DFT results

| Compound | Space group | Theory | Result |
|---|---|---|---|
| ordered ZnS$_{0.75}$Te$_{0.25}$ | No. 38 | PET-MAD-S 1.6 (machine-learned potential) | Hill-averaged shear modulus G$_H$ 30.46 GPa; modulus of elasticity (Hill average) 79.11 GPa; ν (Hill average) 0.299; longitudinal sound velocity v$_l$ (polycrystalline) 4.785 km/s; v$_t$ (polycrystal) 2.564 km/s; Debye temperature Θ$_D$ from the average sound velocity 305.4 K |
| AlInGa2Zn2O8 | C2/m | MACE-MPA-0+D3(BJ) (machine-learned potential) | Hill-averaged shear modulus G$_H$ 73.65 GPa; modulus of elasticity (Hill average) 193.0 GPa; highest Gamma-point phonon wavenumber of the calculated cell 646.6 cm-1; ν (Hill average) 0.311; longitudinal sound velocity v$_l$ (polycrystalline) 6.770 km/s; v$_t$ (polycrystal) 3.549 km/s |
| ordered Sn$_{0.75}$Si$_{0.25}$C | No. 215 | PET-OMat-S+D3(BJ) (machine-learned potential) | Hill-averaged shear modulus G$_H$ 100.9 GPa; modulus of elasticity (Hill average) 247.0 GPa; highest Gamma-point phonon wavenumber of the calculated cell 680.6 cm-1; mixing enthalpy with respect to F-43m SiC and F-43m SnC 66.13 meV atom⁻¹; ν (Hill average) 0.224; Vickers hardness H$_V$ from an empirical formula 15.23 GPa |
| Fe2Cu4PtNi | Amm2 | EAM (force field) | Hill-averaged shear modulus G$_H$ 48.65 GPa; modulus of elasticity (Hill average) 130.7 GPa; highest Gamma-point phonon wavenumber of the calculated cell 278.2 cm-1; mixing enthalpy with respect to P-6m2 Fe$_6$PtNi and P-6m2 Cu$_6$PtNi 4.610 meV atom⁻¹; ν (Hill average) 0.343; longitudinal sound velocity v$_l$ (polycrystalline) 4.306 km/s |
| ordered AlP$_{0.4}$As$_{0.6}$ | No. 119 | PET-MAD-S 1.6+D3(BJ) (machine-learned potential) | Hill-averaged shear modulus G$_H$ 43.08 GPa; modulus of elasticity (Hill average) 108.3 GPa; elastic stiffness constant C$_{11}$ 140.6 GPa; elastic stiffness constant C$_{12}$ 26.84 GPa; elastic stiffness constant C$_{13}$ 55.45 GPa; elastic stiffness constant C$_{33}$ 112.5 GPa |
| Cr2 N2 Nb1 W1 | No. 129 | MACE-MPA-0 (machine-learned potential) | Hill-averaged shear modulus G$_H$ 99.90 GPa; modulus of elasticity (Hill average) 267.1 GPa; elastic stiffness constant C$_{11}$ 446.6 GPa; elastic stiffness constant C$_{12}$ 252.6 GPa; elastic stiffness constant C$_{13}$ 169.2 GPa; elastic stiffness constant C$_{33}$ 401.1 GPa |
| Bi1 O7 Sb1 Sn2 | No. 74 | SevenNet-0 (machine-learned potential) | Hill-averaged shear modulus G$_H$ 65.49 GPa; modulus of elasticity (Hill average) 172.2 GPa; highest Gamma-point phonon wavenumber of the calculated cell 659.5 cm-1; ν (Hill average) 0.315; longitudinal sound velocity v$_l$ (polycrystalline) 5.715 km/s; v$_t$ (polycrystal) 2.970 km/s |
| C1 Hf3 N2 | No. 164 | PET-OMat-S (machine-learned potential) | Hill-averaged shear modulus G$_H$ 157.4 GPa; modulus of elasticity (Hill average) 388.6 GPa; elastic stiffness constant C$_{11}$ 450.2 GPa; elastic stiffness constant C$_{12}$ 133.5 GPa; elastic stiffness constant C$_{13}$ 151.8 GPa; elastic stiffness constant C$_{33}$ 422.5 GPa |
| Al1 As1 In1 P1 | No. 25 | PET-MAD-S 1.6+D3(BJ) (machine-learned potential) | Hill-averaged shear modulus G$_H$ 34.46 GPa; modulus of elasticity (Hill average) 88.56 GPa; ν (Hill average) 0.285; longitudinal sound velocity v$_l$ (polycrystalline) 5.157 km/s; v$_t$ (polycrystal) 2.828 km/s; Debye temperature Θ$_D$ from the average sound velocity 326.1 K |
| Al1 As5 Ga2 In2 | No. 160 | PET-MAD-S 1.6 (machine-learned potential) | Hill-averaged shear modulus G$_H$ 32.96 GPa; modulus of elasticity (Hill average) 83.74 GPa; elastic stiffness constant C$_{11}$ 109.0 GPa; elastic stiffness constant C$_{12}$ 38.95 GPa; elastic stiffness constant C$_{13}$ 31.29 GPa; elastic stiffness constant C$_{33}$ 125.8 GPa |
| C5 Hf7 Ti1 | No. 8 | SevenNet-l3i5 (machine-learned potential) | Hill-averaged shear modulus G$_H$ 83.41 GPa; modulus of elasticity (Hill average) 214.9 GPa; highest Gamma-point phonon wavenumber of the calculated cell 657.5 cm-1; mixing enthalpy with respect to R-3m Hf$_8$C$_5$ and R-3m Ti$_8$C$_5$ 12.38 meV atom⁻¹; ν (Hill average) 0.288; longitudinal sound velocity v$_l$ (polycrystalline) 4.947 km/s |
| ordered CaSe$_{0.5}$S$_{0.5}$ | No. 123 | PBEsol | Hill-averaged shear modulus G$_H$ 38.26 GPa; modulus of elasticity (Hill average) 93.71 GPa; mixing enthalpy with respect to Fm-3m CaS and Fm-3m CaSe 16.19 meV atom⁻¹; ν (Hill average) 0.225; longitudinal sound velocity v$_l$ (polycrystalline) 5.682 km/s; v$_t$ (polycrystal) 3.385 km/s |
| Co1 Fe1 Ni1 Pt1 | No. 99 | EAM (force field) | Hill-averaged shear modulus G$_H$ 46.96 GPa; modulus of elasticity (Hill average) 129.3 GPa; elastic stiffness constant C$_{11}$ 265.5 GPa; elastic stiffness constant C$_{12}$ 128.3 GPa; elastic stiffness constant C$_{13}$ 170.4 GPa; elastic stiffness constant C$_{33}$ 167.4 GPa |
| Al1 Fe4 Ge1 O8 | No. 216 | SevenNet-l3i5 (machine-learned potential) | Hill-averaged shear modulus G$_H$ 42.54 GPa; modulus of elasticity (Hill average) 116.5 GPa; highest Gamma-point phonon wavenumber of the calculated cell 682.4 cm-1; mixing enthalpy with respect to Fd-3m Fe$_2$AlO$_4$ and Fd-3m Fe$_2$GeO$_4$ 10.15 meV atom⁻¹ |
| Al4 Ga3 In1 O12 | No. 146 | MACE-MPA-0 (machine-learned potential) | Hill-averaged shear modulus G$_H$ 105.5 GPa; modulus of elasticity (Hill average) 270.1 GPa; highest Gamma-point phonon wavenumber of the calculated cell 708.9 cm-1 |
| Ge2 Si3 Sn1 | No. 8 | PBEsol | Hill-averaged shear modulus G$_H$ 47.86 GPa; modulus of elasticity (Hill average) 118.0 GPa |